{"formula": "Ag5CuSn2", "sg": "Pm", "xc": "r²SCAN", "shortest distance from Cu to its first shell of neighbours [Å]": 2.797, "longest distance from Cu to its first shell of neighbours [Å]": 3.093}